{"compound": "BaMnSO", "space_group": "P21/m", "system": "on the lattice of BaCoSO", "method": "HSE06", "mean distance to the nearest neighbour [Å]": 2.303, "mean distance from the Mn site to its 2 nearest neighbours [Å]": 1.981}
{"compound": "CaLa2Hg3", "space_group": "P4/mmm", "method": "HSE06", "formation energy [eV/atom]": -0.6}
{"compound": "TiRuAl2", "space_group": "F-43m", "method": "PBEsol", "volume [Å³/atom]": 14}
{"compound": "Ca2ZrFeO6", "space_group": "Fm-3m", "system": "using the Ba2ZrFeO6 cell parameters", "method": "HSE06", "magnetic moment [μB/atom]": 0.4}